an isolated pair of neutral Kr and Re atoms (lowest electronic state found, relative to the separate atoms) was studied in scalar-relativistic r2SCAN (remark: not checked against measurements), where its interatomic potential at 0.35 Å equals 9190.3 eV, its interatomic potential at 0.4 Å equals 6302.1 eV, its interatomic potential at 0.45 Å equals 4448.8 eV, its interatomic potential at 0.5 Å equals 3177.4 eV, its interatomic potential at 0.6 Å equals 1665.4 eV and its interatomic potential at 0.7 Å equals 942.0 eV. The etch step (*Ge)(*GeH)2GeH + H2O(g) + NH3(g) → (*Ge)(*GeH)2Ge(OH) + H2(g) + NH3(g) (H2O replacing H, with NH3 as the proton's relay) on slab of Ge(110) whose top-layer atoms are each capped with one H (periodic slab with a lateral area of 1.36 nm²) was studied in transition-state theory on r2SCAN+rVV10 (remark: this method missed its lab check on barriers), where its base-10 logarithm of the first-order rate constant in s⁻¹ for reaction of the adsorbed reactant at 25 °C equals -13.1, its base-10 logarithm of the first-order rate constant in s⁻¹ for reaction of the adsorbed reactant at 250 °C equals -3.3 and its base-10 logarithm of the first-order rate constant in s⁻¹ for reaction of the adsorbed reactant at 600 °C equals 1.8. the gas-phase reaction La(OH)3 → La(OH)2 + OH was studied in a collision-limit estimate on CCSD(T)//PBE0-D3(BJ) (remark: not checked against measurements), where its upper bound on log10(k∞/s⁻¹) at 200 °C equals -38.0, its upper bound on log10(k∞/s⁻¹) at 300 °C equals -28.3 and its upper bound on log10(k∞/s⁻¹) at 400 °C equals -21.6. The reaction SiH2(g) + Cl* → SiH2Cl* (insertion in a surface bond) at a surface Ge atom next to Ge on Si(001)-2x1:Cl (2.36 nm² slab cell) was studied in HSE06-D3(BJ)//r2SCAN+rVV10 (remark: not checked against measurements; a structure isn't fully relaxed), where its adsorption energy before reaction (negative if bound) equals -1.90 eV and its reaction energy with the separated reactants as the zero of energy, to the product equals -3.33 eV. Within LC-ωPBE-D3(BJ)/SMD//B3LYP-D4, Si–N bond cleavage in SiH$_2$(NH$_2$)-NHSiH$_3$ (a cluster model of H-rich nitride or polysilazane) by HF$_2$⁻ in aqueous solution (3 added explicit waters, c(etchant) = 1 mol/L, along the associative path) (remark: this method missed its lab check; no saddle was found, so a constrained structure stands in for it) is found to have a fourth transition-state free energy with respect to infinitely separated reactants (silicon–nitrogen bond cleavage, 25 °C) of 3.9 kJ/mol. tetragonal diplatinum silicide was studied in DFT (PBEsol) (remark: not checked against measurements), where its total Fermi surface area, summed over both spins equals 28.4 Å⁻², its average Fermi velocity equals 11.6 ×10⁵ m/s and its N(E$_F$) equals 0.247 states/(eV atom). Within HSE06 on r2SCAN geometries, an O atom (bonded to 2 In and 2 Ga; 3.11 Å from the defect) at an O vacancy holding two H (charge 0; as two H on metals; the missing O was bonded to 1 In and 3 Ga; nearest metals Ga at 2.1 Å, Ga at 2.1 Å, In at 2.3 Å, Ga at 2.8 Å and In at 3.5 Å) in amorphous In-Ga mixed oxide with a molar In-to-Ga ratio of 1:5 (remark: such values missed their lab check; a learned potential made the glass) is found to have a ¹⁷O NMR quadrupolar coupling parameter C_Q of 4.16 MHz. Within PBEsol on r2SCAN+rVV10 geometries, a ferroelectric o-phase (Pca21) Hf$_{0.5}$Zr$_{0.5}$O$_2$ (001) layer between two grounded W (110) contacts (8 cation planes thick, ordered alloy, bcc W strained to fit the film, single domain, polarization counted from cubic fluorite, with Si in place of all the outermost cations at its top interface, polarized toward the top interface) (remark: not checked against measurements) is found to have a change in electron barrier height at the top interface relative to the stoichiometric interface of -0.59 eV. Within DFT (LDA), wurtzite ZnO with Mg on 25% of the cation sites, with the dopants filling whole columns along c (stress-free, Zn36Mg12O48 cell) (remark: not checked against measurements) is found to have an a-axis lattice constant of 3.200 Å and a lattice constant c of 5.128 Å. Within PBEsol on HSE06 geometries, an O vacancy with added NH (charge 0; 1.2 Å into the amorphous InGaZn4O7 from the interface; nearest its centre are H at 0.5 Å, N at 0.5 Å and Ga at 2.0 Å) in a stack of amorphous HfO$_2$/amorphous InGaZn$_4$O$_7$ heterostructure (remark: atoms' shifts narrowly missed their lab check; one small model of the interface) is found to have an initial-state contribution to the defect-induced O 1s binding-energy shift ΔE$_B$, averaged over 2 atoms 2.9 Å from the defect center (algebraically lower of 2 distinct shifts at that distance) of -0.07 eV, a defect-induced chemical shift of the oxygen 1s binding energy (initial state, one atom, higher-valued of 2 environments at 2.9 Å from the defect centre) of -0.02 eV, a defect-induced ΔE$_B$(O 1s) (initial state, averaged over 2 atoms 3.2 Å from the defect center) of 0.01 eV, a defect-induced initial-state Zn 2p CLS of a single atom at 3.3 Å from the centre of the defect of 0.04 eV, an initial-state contribution to the defect-induced O 1s binding-energy shift ΔE$_B$, averaged over 2 atoms 3.5 Å from the defect center (algebraically lower of 2 distinct shifts at that distance) of 0.00 eV and a defect-induced chemical shift of the oxygen 1s binding energy (initial state, one atom, higher-valued of 2 environments at 3.5 Å from the defect centre) of 0.10 eV. Within DFT (r2SCAN), an O atom (bonded to 2 In and 1 Ga at 1.85 to 2.16 Å) in amorphous InGaZnO4 (cooled at 3 K/ps) (defect-free, quenched sample 2) (remark: such values missed their lab check; a learned potential made the glass) is found to have a ¹⁷O NMR quadrupolar coupling parameter C_Q of -3.81 MHz and a η$_Q$ of 0.84. Gd/Sc co-doped ZrO$_2$ (3.12/3.12 cat.%, antipolar o-phase, Pbca) with 1.56% of its O sites vacant for charge balance (0 GPa, Zr$_{30}$GdScO$_{63}$ quasirandom supercell, single configuration) was studied in r2SCAN+rVV10, where its Q$_{Bader}$(Gd), mean equals 2.18 e, its Q$_{Bader}$(Zr), mean equals 2.69 e, its Q$_{Bader}$(Sc), mean equals 2.14 e and its Q$_{Bader}$(O), mean equals -1.35 e. the 8-formula-unit perovskite CaTiO$_3$ cell containing 2 Y in place of Ca and 1 vacant Ca site (lowest-energy configuration found, zero stress, space group Pm, pseudocubic axes with a ≤ b ≤ c) was studied in DFT (PBEsol) (remark: the same calculation in r2SCAN+rVV10 missed its lab check; the perovskite cell's tilts and polarity may come from its cation order; the cell is polar, so this may be a frozen ferroelectric's response), where its soft-mode frequency along the a axis equals 78 cm-1, its soft-mode frequency (E ∥ b) equals 117 cm-1, its polar soft-mode frequency ω$_{SM}$ along c equals 154 cm-1, its soft-mode fraction of the ionic dielectric constant along a equals 0.65, its b-axis soft-mode contribution normalized to the b-axis ionic dielectric constant equals 0.47 and its soft-mode fraction of the ionic dielectric tensor component ε$_{ion}$,cc equals 0.12. Within PBEsol ΔSCF on r2SCAN+rVV10 geometries, a C atom (in C3H5O2; bonded to 2 O and C) of reacted EtCOOH (split into C3H5O2 (on Hf) and H (on O)) on hydroxylated monoclinic HfO2(-111), with 2.3 terminal OH and 2.3 bridging OH per nm² (coverage 0.76 per nm²) (remark: not checked against measurements; other products may be lower; less sure, as electrons probably drifted into a level that the hole pulls down) is found to have a core-level C 1s binding-energy shift (relative to C bonded to 2 O and C in gaseous EtCOOH) of -1.29 eV. C on O's site in a stack of amorphous Al2O3 between Ru(0001) electrodes (1.3 Å from the electrode's outer plane at interface 1, at a site bonded to 2 Al + 1 Ru, 10.5×10¹³ per cm²) was studied in DFT (r2SCAN) (remark: one site in one model; the defect moves or rebonds away from this site; only its sign was checked against measurements), where its ΔΦ$_B$,n (> 0 when the effective work function increases) equals -0.13 eV. Within r2SCAN+SOC + Boltzmann transport with a constant mean free path, Ba5Ga5Sn [P-6m2] (r2SCAN structure) (remark: the same calculation in r2SCAN missed its lab check; may not be converged) is found to have an effective carrier density derived from the magnitude of the averaged Hall coefficient at 295 K of 0.725 ×10²² cm⁻³ and a ratio of Hall mobility to mean free path (in nm) at 295 K of 2.23 cm²/(V s). Within DFT (r2SCAN), InP (F-43m) with Si on 3.7% of the In sites (7.3×10²⁰ cm⁻³) (periodic array of neutral dopants, at the undoped r2SCAN+rVV10 lattice, no spin-orbit coupling) (remark: not checked against measurements) is found to have a doping-induced shift of the lowest level of the split conduction band edge of -0.201 eV, a Bloch spectral weight of the lowest-lying level of the split CB edge of 81 %, a shift of the second-lowest split CBM level upon doping of 0.475 eV and a spectral weight of the second-lowest level formed by splitting of the conduction band edge E$_c$ of 17 %. Within B2GP-PLYP-D3(BJ)//ωB97X-D3(BJ), the CH$_2$FCHF + F⁻ channel of DEA to gaseous CH$_2$FCHF$_2$ (parent molecule: 1,1,2-trifluoroethane) (remark: not checked against measurements) is found to have a thermodynamic energy threshold E$_{thr}$ at 0 K of 1.61 eV. Within PBEsol on r2SCAN+rVV10 geometries, a T-phase (P42/nmc) ZrO$_2$ (101) film with 6 layers of metal ions and vacuum on both sides (indexed to lattice parameters 3.6, 3.6 and 5.2 Å, clean slab, each 45 Å² surface cell containing 1 O vacancy and 2 La on second-cation-layer Zr sites) (remark: not checked against measurements; the doped film is only metastable) is found to have a La dopant formation energy with hexagonal La$_2$O$_3$ as source and monoclinic ZrO$_2$ as sink of -0.405 eV per La and a doping-induced shift of the dopant-side vacuum level relative to the far-side vacuum level of -1.14 eV. the reaction 2 Ni(acac)2(g) + SiHCl3(g) + 3 H2(g) → Ni2Si(s) + 4 CH3C(O)CHCCH2(g) + 3 HCl(g) + 4 H2O(g) (acac: acetylacetonate) was studied in ωB97M(2) with measured sublimation enthalpies and rev-vdW-DF2's formation energy of the solid (remark: the same calculation in ωB97M-V missed its lab check), where its enthalpy of reaction at 298 K equals 7.93 eV. N on C's site next to a vacancy of Si in 4H-SiC [P63mc] (4H polytype, charge 0, spin 3/2, on the hexagonal site of C and the quasi-cubic site of Si, about Cs symmetry, nucleus: Si with 4 C at 1.84 to 1.89 Å, 1.84 Å from the atom with the most spin, mean of 2 alike) was studied in DD-PBE0 on HSE06 geometries (remark: a state with opposed spins is lower; not HSE06's ground state; the isotropic part lacks core polarization), where its A$_{iso}$(²⁹Si) equals 10.6 MHz and its anisotropic ²⁹Si hyperfine constant b (A∥ = a + 2b) equals 0.10 MHz. Within ωB97M-V//ωB97X-D3(BJ), the gas-phase dissociation GeHMe2⁺ → GeMe2 + H⁺ (remark: not checked against measurements; a structure keeps a stray imaginary mode) is found to have a dissociation energy at 0 K of 8.99 eV. Within LAK on r2SCAN geometries, an O atom (bonded to 3 In at 2.08 to 2.13 Å) in amorphous In-Ga mixed oxide with a molar In-to-Ga ratio of 3:1 (defect-free quenched configuration #2) (remark: such values missed their lab check; a learned potential made the glass) is found to have a ¹⁷O NMR quadrupolar coupling parameter C_Q of 4.57 MHz. Within r2SCAN+rVV10//rev-vdW-DF2, the elementary step SiF2I2* → SiFI2* + F* on the Si-terminated (011) surface of MnP-type RhSi (axes b < a < c) (remark: not checked against measurements) is found to have a ΔE of reaction with adsorbates at infinite separation of -1.43 eV. An In atom (bonded to 5 O; to 6 O without the defect; 3.19 Å from the defect) at an O vacancy (charge 0; the missing O was bonded to 3 In and 1 Zn; nearest metals In at 1.2 Å, Zn at 2.1 Å, In at 2.3 Å, In at 3.1 Å and In at 3.2 Å) in amorphous In-Zn mixed oxide with a molar In-to-Zn ratio of 1:2 was studied in DFT (r2SCAN) (remark: such values missed their lab check, which had only other elements; a learned potential made the glass; the structure isn't a minimum in HSE06), where its ¹¹⁵In C_Q equals 249 MHz and its η$_Q$ equals 0.76. the gas-phase reaction TeI2 → TeI + I was studied in ωB97M-V//PBE0-D3(BJ) (remark: spin-orbit coupling is treated only roughly), where its BDE_298 equals 133.5 kJ/mol, its reaction Gibbs energy, Δ$_r$G, at T = 298 K and p = 1 bar equals 100 kJ/mol, its reaction Gibbs energy, Δ$_r$G, at T = 500 K and p = 1 bar equals 76 kJ/mol and its reaction Gibbs energy, Δ$_r$G, at T = 700 K and p = 1 bar equals 52 kJ/mol. Within HSE06 on r2SCAN geometries, an In atom (neighbours O at 2.08, 2.13, 2.19, 2.22, 2.27 and 2.40 Å; nearest metal Ga at 3.08 Å; 4.6 Å from the defect) at an O vacancy holding two H (charge +1; as two H on metals; the missing O was bonded to 1 In and 3 Zn; nearest metals Zn at 2.0 Å, Zn at 2.1 Å, In at 2.2 Å, Zn at 2.8 Å and Zn at 3.3 Å) in amorphous mixed oxide of indium, gallium and zinc in the atomic proportions 3:1:1 (remark: a learned potential made the glass; the structure isn't a minimum in HSE06; this form is never the stable one in HSE06) is found to have a s contribution to the local spin moment in the PAW sphere of -0.002 electrons, a p-orbital spin population in the atom's PAW sphere of 0.000 electrons and a d-orbital spin population in the atom's PAW sphere of 0.002 electrons. Within PBE0-D3(BJ)//ωB97X-D3(BJ), the gas-phase dissociative electron attachment e⁻ + SiMe3(OMe) → SiMe2(OMe)⁻ + CH3 (remark: not checked against measurements) is found to have a thermodynamic energy threshold E$_{thr}$ at 0 K of 3.00 eV. Within r2SCAN+rVV10, a shorted capacitor of tetragonal (P4mm) KNbO3 (001) between SrO-ended SrNbO3(001) electrodes (17 cation planes thick, ending in NbO2, cubic perovskite SrNbO3 strained to fit the film, abrupt single-domain model, planes counted from the interface that the polarization points away from) (remark: not checked against measurements) is found to have an average Bader charge of the cations in cation plane 1 of 2.72 e, an average Bader charge of the cations in cation plane 2 of 0.83 e, an average Bader charge of the cations in cation plane 3 of 2.79 e, an average Bader charge of the cations in cation plane 4 of 0.83 e, an average Bader charge of the cations in cation plane 5 of 2.82 e and an average Bader charge of the cations in cation plane 6 of 0.83 e. gaseous AlMe2(CH2tBu) (name: dimethyl(neopentyl)aluminium) was studied in binary-encounter-Bethe (BEB) theory on Hartree-Fock orbitals with an ωB97M-V threshold (remark: not checked against measurements), where its total electron-impact ionization cross section at 70 eV equals 22.4 Å², its total electron-impact ionization cross section at 100 eV equals 21.6 Å², its total electron-impact ionization cross section at 200 eV equals 16.9 Å², its total electron-impact ionization cross section at 500 eV equals 9.74 Å² and its total electron-impact ionization cross section at 1000 eV equals 5.86 Å². interstitial H near the interface of amorphous Al2O3 on amorphous InGa3Zn2O8 (1.3 Å into the amorphous InGa3Zn2O8 from interface 2, bonded to 1 O at charge +1, bonded to 1 Ga + 1 In at charge -1, Fermi level at the VBM of amorphous InGa3Zn2O8, against H2 molecules) was studied in HISS (remark: one site in one model; not checked against measurements), where its ΔH$_f$ (q = +1) equals -3.82 eV and its ΔH$_f$ (q = 0) equals 2.44 eV. Cl_i defect in amorphous Ga-Zn oxide, cation ratio Ga:Zn = 1:5 (mean over 3 sites with 3 Zn around the defect's anion, Fermi level at the conduction band minimum, against ½Cl2) was studied in hybrid DFT (HSE06) (remark: a learned potential made the glass; not checked against measurements), where its charged-state formation energy (q = -1) equals -1.06 eV.